{"formula": "Fe4CoAl", "sg": "P4/mmm", "case": "(101) surface", "xc": "DFT-r2SCAN", "work function [eV]": 4.07}